{"formula": "MnPd₄Sn", "sg": "C2/m, No. 12", "xc": "r2SCAN + spin-orbit coupling", "magnetic anisotropy energy density [MJ/m³]": 0.086, "magnetic anisotropy energy (MAE) [meV per magnetic atom]": 0.051}
{"formula": "MnFeSi", "sg": "P6̄2m, No. 189", "xc": "r2SCAN + spin-orbit coupling", "magnetic anisotropy energy density [MJ/m³]": 3.13, "magnetic anisotropy energy (MAE) [meV per magnetic atom]": 0.35, "μ₀H_K [T]": 4.9, "magnetic hardness parameter": 1.25, "theoretical limit of the magnetic energy product (BH)_max [kJ/m³]": 502}
{"formula": "Zr₃Fe₄Ge₂", "sg": "P6̄2m, No. 189", "xc": "r2SCAN + spin-orbit coupling", "magnetic anisotropy energy density [MJ/m³]": 0.24, "magnetic anisotropy energy (MAE) [meV per magnetic atom]": 0.055}
{"formula": "ScCoRu", "sg": "Imma, No. 74", "xc": "r2SCAN + spin-orbit coupling", "magnetic anisotropy energy density [MJ/m³]": 0.18, "magnetic anisotropy energy (MAE) [meV per magnetic atom]": 0.049}
{"formula": "Ni₉InAl₂", "sg": "P4/mmm, No. 123", "xc": "r2SCAN + spin-orbit coupling", "magnetic anisotropy energy density [MJ/m³]": 0.030, "magnetic anisotropy energy (MAE) [meV per magnetic atom]": 0.0029}
{"formula": "GdCuOTe", "sg": "P4/nmm, No. 129", "xc": "r2SCAN + spin-orbit coupling", "magnetic anisotropy energy density [MJ/m³]": -0.14, "magnetic anisotropy energy (MAE) [meV per magnetic atom]": -0.067}
{"formula": "NbCo₂Ir", "sg": "P4/mmm, No. 123", "xc": "r2SCAN + spin-orbit coupling", "magnetic anisotropy energy density [MJ/m³]": 1.83, "magnetic anisotropy energy (MAE) [meV per magnetic atom]": 0.30, "μ₀H_K [T]": 13, "magnetic hardness parameter": 4.18, "theoretical limit of the magnetic energy product (BH)_max [kJ/m³]": 26}
{"formula": "TiFeNi₆", "sg": "P4/mmm, No. 123", "xc": "r2SCAN + spin-orbit coupling", "magnetic anisotropy energy density [MJ/m³]": 0.12, "magnetic anisotropy energy (MAE) [meV per magnetic atom]": 0.065, "μ₀H_K [T]": 0.42, "magnetic hardness parameter": 0.55, "theoretical limit of the magnetic energy product (BH)_max [kJ/m³]": 95}
{"formula": "MnFe₃Co₄", "sg": "P4/mmm, No. 123", "xc": "r2SCAN + spin-orbit coupling", "magnetic anisotropy energy density [MJ/m³]": -0.029, "magnetic anisotropy energy (MAE) [meV per magnetic atom]": -0.0021}
{"formula": "orthorhombic CoTe₂", "xc": "r2SCAN + spin-orbit coupling", "magnetic anisotropy energy density [MJ/m³]": 1.18, "magnetic anisotropy energy (MAE) [meV per magnetic atom]": 0.50}
{"formula": "CrFeB₃", "sg": "Cmcm, No. 63", "xc": "r2SCAN + spin-orbit coupling", "magnetic anisotropy energy density [MJ/m³]": 0.064, "magnetic anisotropy energy (MAE) [meV per magnetic atom]": 0.0078}
{"formula": "Ni₃Cu", "sg": "P6₃/mmc, No. 194", "xc": "r2SCAN + spin-orbit coupling", "magnetic anisotropy energy density [MJ/m³]": -0.28, "magnetic anisotropy energy (MAE) [meV per magnetic atom]": -0.025}
{"formula": "Ti₄Co₉", "sg": "R3̄m, No. 166", "xc": "r2SCAN + spin-orbit coupling", "magnetic anisotropy energy density [MJ/m³]": -1.54, "magnetic anisotropy energy (MAE) [meV per magnetic atom]": -0.17}
{"formula": "FeCoZn₂", "sg": "P4mm, No. 99", "xc": "r2SCAN + spin-orbit coupling", "magnetic anisotropy energy density [MJ/m³]": -0.37, "magnetic anisotropy energy (MAE) [meV per magnetic atom]": -0.057}
{"formula": "CrNiP", "sg": "Pnma, No. 62", "xc": "r2SCAN + spin-orbit coupling", "magnetic anisotropy energy density [MJ/m³]": 0.028, "magnetic anisotropy energy (MAE) [meV per magnetic atom]": 0.0063, "μ₀H_K [T]": 0.072, "magnetic hardness parameter": 0.19, "theoretical limit of the magnetic energy product (BH)_max [kJ/m³]": 53}
{"formula": "Cr2Fe5", "sg": "I4/mmm", "xc": "r2SCAN + spin-orbit coupling", "magnetic anisotropy energy density [MJ/m³]": -1.06, "magnetic anisotropy energy (MAE) [meV per magnetic atom]": -0.080}